[r²SCAN] 4H-SiC, Vac(Si)-mediated B(Si) diffusion, path: the lowest for long-range travel within one plane, charge -2 (remark: a rival form or path lies close; the pair may not be bound; the supercell may bias an open shell's anisotropy; not checked against measurements): migration barrier at a hydrostatic volumetric strain of -1.5% = 3.451 eV, migration barrier at a hydrostatic volumetric strain of +1.5% = 3.464 eV, migration energy at -2% biaxial strain in the (001) plane = 3.316 eV, migration energy at +2% biaxial strain in the (001) plane = 3.548 eV, E_m under [100] uniaxial stress at -1% strain (most favourable orientation) = 3.354 eV, E_m under [100] uniaxial stress at +1% strain (most favourable orientation) = 3.452 eV
[r²SCAN] monoclinic HfO2 in P2_1/c, monoclinic, interstitial carbon (C(i)) diffusion, path: the lowest for long-range travel within one plane, charge -2 (remark: a rival form or path lies close; not checked against measurements): migration barrier at a hydrostatic volumetric strain of -1.5% = 2.114 eV, migration barrier at a hydrostatic volumetric strain of +1.5% = 2.125 eV, migration energy at +2% biaxial strain in the (001) plane = 2.219 eV, migration barrier E_m, uniaxially stressed along [100] to -1% strain = 2.038 eV, migration barrier E_m, uniaxially stressed along [100] to +1% strain = 2.151 eV